Formula & System & Method & Remark & Result \\
\hline
Ge(100)-2×1 covered by OH and H (one each per dimer), same-side OH arrangement along the dimer row & reaction O-H* + SiCl4 → O-SiCl3* + HCl (first ligand exchange), 1.28 nm² simulation cell & HSE06-D3(BJ)//r2SCAN+rVV10 & r2SCAN+rVV10 missed its lab check on barriers & E$_{a}$ from the adsorbed state 0.33 eV; transition state energy with respect to the isolated reactants -0.27 eV; reverse barrier from the adsorbed products 0.82 eV; E$_{a}$,overall incl. desorption (largest energy increase from any state to a later one) 0.38 eV \\
a-SiO$_{2}$ with 4.1 F atoms/nm² & etch step (*O)2SiF2 + CF2(g) → (*O)SiF2-CF2-*O (CF2 inserting into the Si-O back bond; once the site has reacted with 1 HF), initial-state bond distances from one Si at the site: 1.56 and 1.57 Å to F, 1.60 and 1.60 Å to O, with the 1.60 Å bond breaking, surface cell of 1.45 nm² & rev-vdW-DF2//r2SCAN+rVV10 & r2SCAN+rVV10 missed its lab check on barriers; one patch of a glass that a learned potential made; one site of one small amorphous model; the surface is metastable, as it has a lower form & E$_{a}$ (from the adsorbed state) 0.48 eV; barrier height relative to the separated reactants 0.27 eV; back-reaction barrier 1.07 eV; overall activation barrier ΔE‡ (largest uphill difference between any state and a subsequent one) 0.48 eV \\
2×1-reconstructed silicon (100) surface with each dimer capped by one NH$_{2}$ and one H, every NH$_{2}$ at the same end along the row & reaction N-H* + AlCl3 → N-AlCl2* + HCl (first ligand exchange), computational cell spanning 1.18 nm^2 & r2SCAN+rVV10 & this method missed its lab check on barriers; the saddle may be that of another motion & activation energy E$_{a}$ measured from the adsorbed state 0.96 eV; E$_{TS}$ relative to the separated reactants -1.16 eV; reverse reaction barrier, measured from an intermediate 0.33 eV; overall ΔE‡ including the desorption step (greatest rise from any state to any that follows it) 1.33 eV \\
CuCl(110) slab & ligand transfer Cl* + Zn(CH3)2 → CH3* + ZnCl(CH3), which hands CH3 to a top Cu atom (originally bonded to 3 Cl), in-plane supercell area: 1.60 nm2 & HSE06-D3(BJ)//r2SCAN+rVV10 & r2SCAN+rVV10 missed its lab check on barriers; a lower path may exist; the whole slab distorted, so it may not be the real surface & E$_{a}$ from the adsorbed state 0.73 eV; TS energy relative to separated reactants 0.25 eV; reverse barrier from the adsorbed products 0.51 eV \\
hydroxylated ZrO$_{2}$($\bar{1}$11) (monoclinic) with 2.3 terminal OH, 2.3 bridging OH and 2.3 H$_{2}$O per square nanometre & reaction O-H* + InMe3 → O-InMe2* + CH4 (first ligand exchange), 1.33 nm² simulation cell & RPBE//r2SCAN+rVV10 & r2SCAN+rVV10 missed its lab check on barriers; other bonds change too & E$_{a}$ from the adsorbed state 0.53 eV; E$_{a}$,overall incl. desorption (largest energy increase from any state to a later one) 0.82 eV \\
amorphous Si$_{3}$N$_{4}$ surface bearing 4.3 fluorine atoms and 4.3 NH groups per square nanometer & etch step (*N)3SiF + Cl(g) → (*N)2SiClF + *N• (Cl• breaking the Si-N back bond, from the Si side), reacting Si (initial bonds F 1.58, N 1.73, N 1.77, N 1.80 Å, 1.80 Å bond broken), 1.16 nm² cell area & HSE06-D3(BJ)//r2SCAN+rVV10 & this method missed its lab check on barriers; a barrierless path may exist; a lower path may exist; for an etchant aimed at that atom, though a free one may go elsewhere; its edge-sharing tetrahedra may be unusually reactive; one patch of a glass that a learned potential made; one site of one small amorphous model; semilocal DFT tends to lower or remove radicals' barriers; the surface is metastable, as it has a lower form & E$_{a}$ (from the adsorbed state) 0.64 eV; back-reaction barrier 1.45 eV \\
hydroxylated α-Al$_{2}$O$_{3}$ (0001) with a bridging OH density of 15.3 nm⁻² & reaction O-H* + TiI4 → O-TiI3* + HI (first ligand exchange), computational cell spanning 1.37 nm^2 & r2SCAN+rVV10 & this method missed its lab check on barriers; a higher saddle may lie on the way & activation energy E$_{a}$ measured from the adsorbed state 1.48 eV; E$_{TS}$ relative to the separated reactants -0.14 eV; reverse reaction barrier, measured from an intermediate 1.41 eV; overall ΔE‡ including the desorption step (greatest rise from any state to any that follows it) 1.48 eV \\
InAs(110) surface without adsorbates & reaction Si (adatom) + In (top layer) → Si (top layer) + In (adatom) (an adatom's exchange into the top layer), 1.57 nm² simulation cell & HSE06-D3(BJ)//r2SCAN+rVV10 & not checked against measurements & kinetic barrier, largest minimum-to-TS energy rise 0.49 eV; backward barrier, largest climb from a minimum to a saddle 1.63 eV \\